Simulation summary

A substitutional arsenic impurity at the selenium site (As_Se) in ordered WS₁.₅Se₀.₅ (P3m1) (sublattice concentration 1/4) was studied in PBE+D3(BJ) (remark: doubtful: the moment doesn't fit the electron count, so bands are partly filled on this k-mesh), where its net magnetic moment of the simulation cell (spin only) equals 0.655 μB and its largest local magnetic moment (spin contribution) equals 0.081 μB.
A neutral aluminum vacancy defect (Vac_Al) (site 4 of 5) in Al₅InN₆ (Cm) (cell size N_atoms = 36) was studied in r²SCAN, where its net magnetic moment of the simulation cell (spin only) equals 3.001 μB.
Within PBE+D3(BJ), a substitutional carbon impurity at the nitrogen site (C_N) (site 2 of 2) in β-N₄Si₃ (x_C = 6.25%) is found to have a net magnetic moment of the simulation cell (spin only) of 1 μB and a largest local magnetic moment (spin contribution) of 0.760 μB.
A neutral Li vacancy (next to 6 Cl) in Li5Cl4Br (I4/mmm) (50-atom cell) was studied in LDA (remark: doubtful), where its net magnetic moment of the simulation cell (spin only) equals 0.436 μB and its largest local magnetic moment (spin contribution) equals 0.045 μB.